rhombohedral B4C by r2SCAN meta-GGA → dNN(C–C) 1.33 Å, shortest B–C distance 1.66 Å, dNN(B–B) 1.71 Å
kappa-Mo4SZr9 by r2SCAN meta-GGA → shortest Zr–S distance 2.70 Å, dNN(Mo–Mo) 2.71 Å, shortest Zr–Mo distance 2.90 Å
Br5CeLa (space group P21/m, no. 11) by r²SCAN+U → shortest Ce–Br distance 3.01 Å, shortest La–Br distance 3.05 Å
AsMnRb (space group P4/nmm, no. 129) by r²SCAN+rVV10 → shortest Mn–As distance 2.60 Å, shortest Rb–As distance 3.44 Å
Sc2Ag2Ga3 (space group Cmcm) by r2SCAN meta-GGA → dNN(Ga–Ga) 2.37 Å, shortest Ag–Ga distance 2.54 Å, shortest Sc–Ga distance 2.90 Å
At6Cs2Hf (space group Fm-3m, no. 225) by r²SCAN+rVV10 → shortest Hf–At distance 2.94 Å, shortest Cs–At distance 4.20 Å
CuTc2U (space group P4/mmm, no. 123) by r2SCAN meta-GGA → shortest Tc–Cu distance 2.74 Å, shortest U–Tc distance 2.74 Å
MgRh2Sn (space group Fm-3m) by r2SCAN meta-GGA → shortest Mg–Rh distance 2.72 Å, shortest Rh–Sn distance 2.72 Å
GeRhSc2Si (space group C2/m, no. 12) by r2SCAN meta-GGA → shortest Rh–Si distance 2.35 Å, shortest Rh–Ge distance 2.58 Å, shortest Sc–Si distance 2.74 Å, shortest Sc–Ge distance 2.76 Å
Hf3Pd4Sb4 (space group I-42m, no. 121) by r2SCAN meta-GGA → shortest Hf–Pd distance 2.68 Å, shortest Pd–Sb distance 2.70 Å
CrB-type BTi by r2SCAN meta-GGA → dNN(B–B) 1.82 Å, shortest Ti–B distance 2.35 Å
AsGe2Te6 (space group C2/c, no. 15) by r²SCAN+rVV10 → shortest As–Te distance 2.73 Å, dNN(Te–Te) 2.79 Å, shortest Ge–Te distance 2.82 Å
Br12Ca7Se (space group R-3, no. 148) by r²SCAN+rVV10 → shortest Ca–Br distance 2.86 Å, shortest Ca–Se distance 2.98 Å
Ba6NiRh (space group R-3) by r2SCAN meta-GGA → shortest Ba–Rh distance 3.09 Å, shortest Ba–Ni distance 3.14 Å
AgIn3Ti4 (space group I4/mmm, no. 139) by r2SCAN meta-GGA → shortest Ag–In distance 2.94 Å, dNN(In–In) 2.94 Å, dNN(Ti–Ti) 2.94 Å
Ba2Mg4InSn3 (space group P-4m2) by r2SCAN meta-GGA → shortest Mg–Sn distance 2.84 Å, shortest Mg–In distance 2.95 Å, shortest Ba–Sn distance 3.72 Å
RhPt3In (space group Cmcm) by r2SCAN meta-GGA → shortest Pt–In distance 2.78 Å, dNN(Pt–Pt) 2.79 Å, shortest Rh–Pt distance 2.79 Å
Br6Na2PbV (space group R3, no. 146) by r²SCAN+U+rVV10 → shortest V–Br distance 2.67 Å, shortest Na–Br distance 2.85 Å, shortest Pb–Br distance 2.97 Å
SrMg9In3 (space group C2/m) by r2SCAN meta-GGA → dNN(Mg–Mg) 2.97 Å, shortest Mg–In distance 2.99 Å, shortest Sr–Mg distance 3.65 Å
Au5GaMg4 (space group P4/mmm, no. 123) by r2SCAN meta-GGA → shortest Au–Ga distance 2.81 Å, shortest Mg–Au distance 2.82 Å
MgHgBr4 (space group R-3m) by r²SCAN+rVV10 → shortest Mg–Br distance 2.70 Å, shortest Hg–Br distance 2.81 Å
ScAlSi2 (space group I-4m2) by r2SCAN meta-GGA → shortest Al–Si distance 2.68 Å, shortest Sc–Si distance 2.68 Å
As2BK2Na (space group C2/m, no. 12) by r²SCAN+rVV10 → shortest B–As distance 1.87 Å, shortest Na–As distance 2.93 Å, shortest K–B distance 3.17 Å
Cd6FeO8 (space group I4/mmm, no. 139) by r²SCAN+U → shortest Fe–O distance 1.91 Å, shortest Cd–O distance 2.30 Å
Co5Ga7Zr (space group Imm2, no. 44) by r2SCAN meta-GGA → dNN(Co–Co) 2.40 Å, shortest Co–Ga distance 2.41 Å, shortest Zr–Ga distance 2.80 Å
Ag2Cl6CuNa (space group P1, no. 1) by r²SCAN+U → shortest Cu–Cl distance 2.27 Å, shortest Ag–Cl distance 2.46 Å, shortest Na–Cl distance 2.70 Å
Ni3PdTe8 (space group C2/m, no. 12) by r²SCAN+rVV10 → shortest Ni–Te distance 2.56 Å, shortest Pd–Te distance 2.67 Å
BaLaCuTe3 (space group P21/m) by r²SCAN+rVV10 → shortest Cu–Te distance 2.66 Å, shortest La–Te distance 3.13 Å, shortest Ba–Te distance 3.47 Å
Al4Cu3Ru (space group P4/mmm, no. 123) by r2SCAN meta-GGA → shortest Cu–Al distance 2.56 Å, shortest Ru–Al distance 2.56 Å
AgI2O6 (space group P21, no. 4) by r2SCAN meta-GGA → shortest I–O distance 1.80 Å, shortest Ag–O distance 2.15 Å
CoIrO4 (space group Cmmm, no. 65) by r²SCAN+U → shortest Ir–O distance 1.85 Å, shortest Co–O distance 1.99 Å
SrO2 (space group Pnma) by r2SCAN meta-GGA → dNN(O–O) 1.50 Å, shortest Sr–O distance 2.54 Å